Calculated properties

Q: What does GGA-PBEsol give for neutral Ag on the Rb site (site 2 of 2) in FeAgRb₄F₈ [No. 12] (calculated in a cell of 28 atoms) (remark: not the ground state)?
A: The mean outward shift of the defect site's first shell of neighbours is -0.020 Å and the largest shift of a host atom is 0.693 Å.

Q: What does GGA-PBEsol give for a neutral Pt vacancy (site 5 of 7) in Pt7PdGeSi7 [Pm] (32-atom cell)?
A: The mean outward shift of the defect site's first shell of neighbours is -0.115 Å and the largest shift of a host atom is 0.413 Å.

Q: What does GGA-PBE give for a neutral Ga vacancy in ordered Ga₀.₅Al₀.₅P [No. 160] (calculated in a cell of 28 atoms)?
A: The mean outward shift of the defect site's first shell of neighbours is -0.071 Å and the largest shift of a host atom is 0.083 Å.

Task: estimate the GGA-PBEsol result for a neutral N vacancy in δ′-Ti₂N [No. 141] (calculated in a cell of 30 atoms).
Answer: mean outward shift of the defect site's first shell of neighbours 0.022 Å and largest shift of a host atom 0.073 Å

Q: What does GGA-PBEsol give for a neutral Ti vacancy in Al₉NbTi₂ [No. 12] (calculated in a cell of 36 atoms)?
A: The mean outward shift of the defect site's first shell of neighbours is -0.012 Å and the largest shift of a host atom is 0.155 Å.

Q: What does GGA-PBEsol give for a neutral Al vacancy (site 1 of 2) in rhombohedral Al₄C₃ (calculated in a cell of 28 atoms)?
A: The mean outward shift of the defect site's first shell of neighbours is 0.119 Å and the largest shift of a host atom is 0.133 Å.

Q: What does GGA-PBEsol give for a neutral Ga vacancy in ScIn2GaO6 [R3] (40-atom cell)?
A: The mean outward shift of the defect site's first shell of neighbours is 0.213 Å and the largest shift of a host atom is 0.261 Å.

Task: estimate the GGA-PBEsol result for a neutral Ta vacancy in Ta2V3Mn [R-3m] (24-atom cell).
Answer: mean outward shift of the defect site's first shell of neighbours -0.007 Å and largest shift of a host atom 0.074 Å

Q: What does GGA-PBE give for a neutral As vacancy in In₄AsSb₂P [No. 6] (calculated in a cell of 32 atoms)?
A: The mean outward shift of the defect site's first shell of neighbours is -0.145 Å and the largest shift of a host atom is 1.028 Å.

Task: estimate the GGA-PBE result for a neutral O vacancy (site 3 of 4) in GeSi3O8 [Pmmm] (36-atom cell).
Answer: mean outward shift of the defect site's first shell of neighbours -0.187 Å and largest shift of a host atom 0.710 Å

Task: estimate the GGA-PBEsol result for a neutral Ge-on-Si antisite (site 3 of 3) in SnSiGe2 [P3m1] (36-atom cell).
Answer: mean outward shift of the defect site's first shell of neighbours 0.043 Å and largest shift of a host atom 0.044 Å

Task: estimate the GGA-PBE result for a neutral Ge vacancy in GeSi₁₁ [No. 156] (calculated in a cell of 48 atoms).
Answer: mean outward shift of the defect site's first shell of neighbours -0.121 Å and largest shift of a host atom 0.226 Å

Q: What does GGA-PBEsol give for neutral Pb on the Ti site (5-fold site) in Ti₂ZrPb₃O₉ [No. 8] (calculated in a cell of 30 atoms)?
A: The mean outward shift of the defect site's first shell of neighbours is 0.160 Å and the largest shift of a host atom is 0.397 Å.

Q: What does r2SCAN meta-GGA give for a neutral Zr vacancy in Ti₂ZrC₃ [No. 164] (calculated in a cell of 24 atoms)?
A: The mean outward shift of the defect site's first shell of neighbours is 0.075 Å and the largest shift of a host atom is 0.082 Å.

Task: estimate the GGA-PBE result for a neutral Hf vacancy (next to 6 N) in Hf2TiCN2 [P3m1] (24-atom cell).
Answer: mean outward shift of the defect site's first shell of neighbours 0.105 Å and largest shift of a host atom 0.112 Å

Q: What does GGA-PBE give for a neutral Co vacancy in CoRh [No. 166] (calculated in a cell of 32 atoms)?
A: The mean outward shift of the defect site's first shell of neighbours is -0.007 Å and the largest shift of a host atom is 0.028 Å.

Q: What does GGA-PBEsol give for neutral Te on the Sn site (6-fold site) in Sn₂Ge₃Se₃Te₂ [No. 8] (calculated in a cell of 30 atoms)?
A: The mean outward shift of the defect site's first shell of neighbours is 0.079 Å and the largest shift of a host atom is 0.254 Å.

Q: What does GGA-PBEsol give for a neutral Si vacancy (site 3 of 3) in ordered Si₀.₃Ge₀.₇ [No. 160] (calculated in a cell of 40 atoms)?
A: The mean outward shift of the defect site's first shell of neighbours is -0.513 Å and the largest shift of a host atom is 1.653 Å.

Q: What does DFT-LDA give for a neutral Zn vacancy (site 1 of 2) in Zn₄CdMgO₆ [No. 146] (calculated in a cell of 24 atoms)?
A: The mean outward shift of the defect site's first shell of neighbours is 0.337 Å and the largest shift of a host atom is 0.424 Å.

Task: estimate the GGA-PBEsol result for a neutral V vacancy in Fe2VN3 [P3m1] (24-atom cell) (remark: doubtful).
Answer: mean outward shift of the defect site's first shell of neighbours 0.103 Å and largest shift of a host atom 0.201 Å

Q: What does GGA-PBEsol give for a neutral Li vacancy (6-fold site) in AgLi₄F₅ [No. 12] (calculated in a cell of 30 atoms)?
A: The mean outward shift of the defect site's first shell of neighbours is 0.214 Å and the largest shift of a host atom is 0.511 Å.

Task: estimate the GGA-PBE result for a neutral Si vacancy (site 1 of 2) in ZrHfSi₂O₈ [No. 82] (calculated in a cell of 24 atoms).
Answer: mean outward shift of the defect site's first shell of neighbours 0.211 Å and largest shift of a host atom 0.222 Å

Task: estimate the r2SCAN meta-GGA result for neutral Al on the Sb site (next to 1 Al and 3 In) in ordered In₀.₅Al₀.₅Sb [No. 156] (calculated in a cell of 36 atoms).
Answer: mean outward shift of the defect site's first shell of neighbours -0.117 Å and largest shift of a host atom 0.199 Å

Q: What does DFT-LDA give for a neutral Ti vacancy in ordered Zr₀.₅Ti₀.₅N [No. 166] (calculated in a cell of 28 atoms)?
A: The mean outward shift of the defect site's first shell of neighbours is 0.111 Å and the largest shift of a host atom is 0.116 Å.

Task: estimate the r2SCAN meta-GGA result for neutral P on the Ga site in Al₂GaPAs₂ [No. 8] (calculated in a cell of 36 atoms).
Answer: mean outward shift of the defect site's first shell of neighbours 0.061 Å and largest shift of a host atom 0.131 Å

Task: estimate the r2SCAN+D3(BJ) result for a neutral S vacancy (site 4 of 4) in MoW₃S₄Te₄ [No. 6] (calculated in a cell of 24 atoms).
Answer: mean outward shift of the defect site's first shell of neighbours 0.125 Å and largest shift of a host atom 0.188 Å

Task: estimate the GGA-PBEsol result for a neutral Zn vacancy (site 3 of 6) in Zn₆SSe₅ [No. 156] (calculated in a cell of 48 atoms).
Answer: mean outward shift of the defect site's first shell of neighbours -0.101 Å and largest shift of a host atom 0.102 Å

Task: estimate the GGA-PBEsol result for a neutral Ge vacancy (next to 2 Ge and 2 Sn) in ordered Sn₀.₂₅Ge₀.₇₅ [No. 115] (calculated in a cell of 32 atoms).
Answer: mean outward shift of the defect site's first shell of neighbours -0.401 Å and largest shift of a host atom 0.546 Å

Q: What does GGA-PBE give for neutral Ge on the Si site in Ge₆Si [No. 12] (calculated in a cell of 56 atoms)?
A: The mean outward shift of the defect site's first shell of neighbours is 0.042 Å and the largest shift of a host atom is 0.051 Å.

Task: estimate the r2SCAN meta-GGA result for neutral Ti on the W site in WTi₃C₂ [No. 46] (calculated in a cell of 24 atoms).
Answer: mean outward shift of the defect site's first shell of neighbours 0.013 Å and largest shift of a host atom 0.049 Å

Q: What does GGA-PBEsol give for neutral Nb on the Ta site in ordered Ta₀.₅Nb₀.₅C [No. 25] (calculated in a cell of 32 atoms)?
A: The mean outward shift of the defect site's first shell of neighbours is 0.007 Å and the largest shift of a host atom is 0.007 Å.

Task: estimate the GGA-PBEsol result for a neutral Sc-on-In antisite in Sc2InAlN4 [R-3m] (32-atom cell).
Answer: mean outward shift of the defect site's first shell of neighbours -0.042 Å and largest shift of a host atom 0.044 Å